Calculations on the reaction SiH4(g) → SiH3* + H* (dissociative adsorption) at two bonded surface atoms (bare Si and bare Si) on otherwise H-covered Si(110) (1.25 nm² cell) with r2SCAN+rVV10 yield a length of the new Si-Si bond in the product of 2.36 Å and a length of the new H-Si bond in the product of 1.50 Å.